Computed values

Crystal	System	Functional	Remark	Transition-state energy, ETS, with the bare neutral site and H2 in the gas phase as the energy zero [eV]
O vacancy in the vicinity of the a-SiO2/a-La2O3 interface	1.8 Å into the amorphous La2O3 from interface 1, total charge 0, reaction: the O vacancy + H2 → 2 H on its cations	RPBE	one path at one site in one model; the top is that of the reactants' approach, before the bond breaks; a lower spin state wasn't relaxed; not checked against measurements	0.73